First-principles data

Crystal & Symmetry & Case & expt. & Method & Remark & Electron effective mass m* [m_e] \\
\hline
Pt1 Se2 & - & two-dimensional structure, +2.4% in-plane uniaxial strain perpendicular to the shortest lattice vector & - & GFN1-xTB (tight binding) & doubtful & 0.45 \\
Au2 Ca1 O4 & I4$_{1}$/a & - & - & r2SCAN & doubtful & 2.56 \\
ordered PbSe$_{0.75}$Te$_{0.25}$ & P4mm & - & - & r2SCAN & - & 0.20 \\
B1 In1 N2 & R3m & under an applied pressure of 2.5 GPa & - & r2SCAN & - & 0.20 \\
rhombohedral In$_{2}$O$_{3}$ & - & +3% shear, axes [1$\bar{1}$00] and [0001] & unstrained In2O3 (cubic, Ia-3): electron mass 0.3 m_e & r2SCAN+D3(BJ) & - & 0.19 \\
alpha-AgSbS$_{2}$ & C2/c & uniaxial strain ε = -0.75% along [001] & - & r2SCAN & - & 0.59 \\
ordered Mg$_{0.75}$Hg$_{0.25}$S$_{0.25}$Te$_{0.75}$ & Pmm2 & uniaxial strain ε = +0.5% along [100] & - & PBEsol & - & 0.15 \\
wurtzite AlN & P6$_{3}$mc & uniaxial strain ε = +0.5% along [0001] & - & PBEsol & - & 0.30 \\
C2 N2 S2 Sr1 & C2/c & (001)-plane biaxial strain: -1% & - & PBEsol & doubtful & 1.48 \\
half-Heusler HfPtGe & F-43m & - & - & PBE & doubtful & 0.26 \\
HfZrSnSe6 & P3m1 & - & - & PBE+D3(BJ) & doubtful: the gap is so narrow that the bands may be inverted & 0.40 \\
ordered Mg$_{0.2}$Zn$_{0.8}$O & I$\bar{4}$m2 & - & - & r2SCAN & - & 0.23 \\
Ga2 In1 P3 & P3m1 & (0001)-plane biaxial strain: +1.5% & - & WC & - & 0.08 \\
ordered SbSBr$_{0.25}$I$_{0.75}$ & Pm & - & - & PBE+D3 & - & 0.34 \\
Cd2TeSe & Cm & -3% uniaxial strain along [010] & - & r2SCAN & - & 0.09 \\
In1 Nb1 O4 & Cmmm & - & - & PBEsol & - & 0.62 \\
W2Se3S & - & sheet, +2% biaxial strain in its plane & - & PW91 & - & 0.31 \\
Al2 Bi1 O6 Y1 & I$\bar{4}$2m & - & - & r2SCAN & - & 0.32 \\
Ruddlesden-Popper Sr$_{2}$ZrO$_{4}$ & - & - & - & PBEsol & doubtful & 0.52 \\
Al2 In1 N4 Y1 & C2/m & - & - & PBEsol & - & 0.49 \\
3R-MoS$_{2}$ & - & (0001)-plane biaxial strain: +0.5% & MoS2 (P63/mmc): electron mass 0.85 m_e (approximate, electron-doped surface layer, density of order 1e13 cm-2, ARPES) & non-SCC DFTB+LJ (tight binding) & - & 0.87 \\
h-BN & P63/mmc & +2% biaxial strain in the (0001) plane & - & rVV10 & - & 0.55 \\
Pb2TiMnO6 & Fm-3m & - & - & PBE & not the ground state; doubtful & 0.67 \\
ordered AlAs$_{0.5}$Sb$_{0.5}$ & P3m1 & uniaxial strain ε = +2% along [1$\bar{1}$00] & - & PBE+D3 & - & 0.20 \\
AlB3N4 & R3m & - & - & LAK & - & 0.48 \\
O9 Pb3 Ti2 Zr1 & Cmmm & - & - & revPBE & doubtful & 0.75 \\
ordered Ba$_{0.5}$Sr$_{0.5}$HfO$_{3}$ & P4/mmm & uniaxial strain ε = -1.2% along [001] & - & rev-vdW-DF2 & - & 0.45 \\
Ge1 O4 Zr1 & P$\bar{4}$m2 & - & - & PBE & - & 0.27 \\
Mg1 O1 & Fm$\bar{3}$m & uniaxial strain ε = +1% along [111] & - & r2SCAN & - & 0.35 \\
Ga1 In1 O3 & Cm & uniaxial strain ε = -1.2% along [010] & - & PBE & - & 0.18 \\
Ge1 Mg1 N2 & R3m & - & - & PBEsol & doubtful: the gap is so narrow that the bands may be inverted & 0.10 \\
Bi1 Li1 Se1 Te1 & Pmn2$_{1}$ & uniaxial strain ε = +1% along [001] & - & GLLB-SC & - & 0.31 \\